Simulation summary

We ran r²SCAN+rVV10 shifted to the HSE06 gap on tetragonal HgNaKTe2 (I-4m2, #119) and found that its ordinary index no at 589 nm (E ⊥ c) is 3.54 and its refractive index n in the crystallographic c direction at λ = 589 nm is 3.25.
We ran r²SCAN+rVV10 shifted to the HSE06 gap on SeS2 (P1) and found that its refractive index n (λ → ∞) is 2.54, its ion-clamped dielectric constant is 6.43, its refractive index at a wavelength of 589 nm is 3.00, its birefringence in the long-wavelength limit is 0.460, its birefringence (λ = 589 nm) is 0.914 and its threshold energy for direct absorption of 1 per micrometer is 2.19 eV.
When MgNbRu2 (Fm-3m) is calculated with DFT-r2SCAN, the absorption cross section per unit volume of a small sphere in water from 400 to 700 nm is 7.1 μm²/μm³ and the absorption cross section per unit volume of a small sphere in water from 700 to 1350 nm is 5.0 μm²/μm³.
We ran r²SCAN+rVV10 on orthorhombic VAg2CsSe4 (Ama2, #40) and found that its mean atoms-in-molecules (AIM) basin volume for Cs is 38.5 Å^3, its mean atoms-in-molecules (AIM) basin volume for Ag is 22.6 Å^3, its mean atoms-in-molecules (AIM) basin volume for V is 10.6 Å^3 and its mean atoms-in-molecules (AIM) basin volume for Se is 34.6 Å^3.
When tetragonal AlSr2BaO4F (I4/mcm, #140) is calculated with DFT-r2SCAN, the electric field gradient (EFG) Vzz at oxygen nuclei is -2.15 ×10²¹ V/m², the O quadrupolar asymmetry parameter ηQ is 0.24, the abs(CQ) for O is 1.33 MHz, the highest nuclear quadrupole resonance frequency of oxygen is 0.394 MHz, the electric field gradient (EFG) Vzz at fluorine nuclei is -0.25 ×10²¹ V/m² and the F quadrupolar asymmetry parameter ηQ is 0.00.
We ran r²SCAN+rVV10 on triclinic MgAs2F12 (P-1, #2) and found that its arsenic 4s occupation number per atom is 0.6, its VBM-referenced center of mass of the occupied As 4s partial DOS is -8.54 eV, its arsenic 4p occupation number per atom is 0.9, its VBM-referenced center of mass of the occupied As 4p partial DOS is -4.71 eV, its fluorine 2p occupation number per atom is 5.6 and its VBM-referenced center of mass of the occupied F 2p partial DOS is -1.87 eV.
When tetragonal SnNi2Zr2Sb (I-42d, #122) is calculated with DFT-r2SCAN, the ħω_p is 3.39 eV, the Fermi-surface rms average of vF is 4.58 ×10⁵ m/s, the ρ0λ product is 20.0 ×10⁻¹⁶ Ω m², the ωp,min is 3.31 eV, the maximum plasma energy ħω_p is 3.43 eV and the electrical resistivity times electron mean free path (ρ·λ) for transport along the best axis is 19.6 ×10⁻¹⁶ Ω m².
When Sc2MgHg (Fm-3m) is calculated with DFT-r2SCAN, the mean atomic volume is 21.8 A^3/atom.
When monoclinic SnZn2Ba2As4 (C2/m, #12) is calculated with r²SCAN+rVV10, the ħω_p is 1.05 eV, the Fermi-surface rms average of vF is 4.36 ×10⁵ m/s, the ρ0λ product is 264 ×10⁻¹⁶ Ω m², the ωp,min is 0.41 eV, the maximum plasma energy ħω_p is 1.64 eV and the electrical resistivity times electron mean free path (ρ·λ) for transport along the best axis is 135 ×10⁻¹⁶ Ω m².
When monoclinic Ba2OsO6H (Cm, #8) is calculated with DFT-r2SCAN, the density of states effective mass for electrons is 2.6 mₑ, the conduction band effective density of states Nc at 300 K is 1e+20 cm^-3, the CB1–CB2 separation within the CBM spin channel is 0.32 eV, the hole mass is 7.1 mₑ, the DOS effective mass m*_DOS (holes) is 7.7 mₑ and the effective density of states in the valence band at 300 K is 5.4e+20 cm^-3.
We ran DFT-r2SCAN on tetragonal ordered Mg1.5Zn0.5Pd (P4/mmm, #123) and found that its ħω_p is 6.92 eV, its Fermi-surface rms average of vF is 9.48 ×10⁵ m/s, its ρ0λ product is 10.4 ×10⁻¹⁶ Ω m², its ωp,min is 6.71 eV, its maximum plasma energy ħω_p is 7.02 eV and its electrical resistivity times electron mean free path (ρ·λ) for transport along the best axis is 9.68 ×10⁻¹⁶ Ω m².
We ran DFT-r2SCAN on tetragonal FeIr2Si (P4/mmm, #123) and found that its N_5d(EF) of Ir in states/(eV·Ir atom) is 0.20, its N_3d(EF) of Fe in states/(eV·Fe atom) is 0.60 and its N_3p(EF) of Si in states/(eV·Si atom) is 0.083.